formula  space group  case  theory  V/N [Å^3/atom]
monoclinic ScSi3N5  P21/m  -  r2SCAN  12
monoclinic MoTaGaO7  P21/c  non-spin-polarized  r2SCAN+rVV10  11
MnPdAs  Pnma  -  r2SCAN  16
CuAuCdO  P4/nmm  -  r2SCAN  14
monoclinic Cs2Se2O7  P21  -  r2SCAN  20
monoclinic VZn3O5  C2/m  -  r2SCAN+U  10
trigonal WZn3O5  P3  -  r2SCAN  12
CrIrSi2  Pnma  -  r2SCAN  14